Calculated properties

* H_i near the o-HfO<sub>2</sub>(100)/a-SiO<sub>2</sub> interface, d = 0.8 Å from interface 2 into a-SiO<sub>2</sub>, bonding: 1 O (q = +1), 2 Hf (q = -1): TASK (remark: one site in one model; a metastable level in HSE06; the H stays a proton, with its electrons on the stack's own atoms; its depth differs with its charge; the same calculation in HSE06 missed its lab check) ε(0/-1) − E<sub>VBM</sub> (orthorhombic HfO<sub>2</sub>) 2.16 eV